## KH4F5 (P4/nbm)
r2SCAN+rVV10 results
ρ: 1.93 g cm⁻³
energy above the convex hull of competing phases: -1 meV atom⁻¹
cohesive energy: 3.50 eV/atom
measured: KH4F5 (scheelite type, I41/a): density = 1.7 g/cm³ (single crystal, X-ray density, single-crystal X-ray diffraction)

## cubic ordered Cs0.5Na0.5MgH3 (Fm-3m, no. 225)
DFT-HSE06 results
calculated smallest direct band-gap energy Eg,dir: 3.78 eV

## hexagonal gadolinium ruthenium silicide GdRu3Si2 (P6/mmm, no. 191)
DFT-r2SCAN results
E_f: -0.68 eV/atom

## hexagonal lanthanum zinc phosphide LaZn3P3 (P63/mmc, no. 194)
r2SCAN+rVV10 results
E_f: -0.74 eV/atom

## vacancy-ordered double perovskite K2TiCl6 (Fm-3m)
DFT-HSE06 results
calculated electronic band gap: 3.39 eV

## hexagonal intermetallic HfZr2(21-30) slab (P6/mmm, no. 191)
DFT-r2SCAN results
γ_surf: 2.06 J/m²

## hexagonal intermetallic ReRh2Ir (P63/mmc, no. 194)
DFT-r2SCAN results
E_f: -0.10 eV/atom

## orthorhombic intermetallic TmPdGa2 (Cmcm, no. 63)
DFT-r2SCAN results
E_f: -0.85 eV/atom

## Al2O3: α-Al2O3 with 1 C and 2 Ga added, and 1 Al and 1 O removed, in charge state −1, structure b02761
Our DFT code (PBEsol) results
E − E_start: -0.39 eV

## GaN, doped with 10^15.8 cm⁻³ Mg, grown at 1400 °C with anion share 0.9
VASP (PBEsol with hybrid band edges) results
acceptor binding energy: 0.529 eV

## calcite-type zinc(II) carbonate
an optimally tuned hybrid with spin-orbit coupling results
calculated electronic band gap: 7.35 eV

## cubic Hg3TeO6 (Ia-3, no. 206)
DFT-r2SCAN results
ρ: 8.76 g cm⁻³
energy above the convex hull of competing phases: -34 meV atom⁻¹
cohesive energy: 2.78 eV/atom

## rhombohedral sodium scandium selenide NaScSe2 (R-3m, no. 166), interstitial H (H_i)
r2SCAN, against HSE06's band edges results
donor ionization energy: 0.92 eV
acceptor ionization energy ΔEA from the valence band edge: 1.29 eV
depth of the defect's deepest level from the nearer band edge: 0.92 eV

## hexagonal CsAs4O6I (P6/mmm, no. 191)
r2SCAN+rVV10 results
net magnetic moment μ: 0.00 μ_B/atom

## tetragonal lead bromide fluoride (P4/nmm, no. 129)
DFT-r2SCAN results
ρ: 7.52 g cm⁻³
energy above the convex hull of competing phases: -40 meV atom⁻¹

## SrCu2SiSe4 (Ama2)
r2SCAN+rVV10 results
E_f: -0.88 eV/atom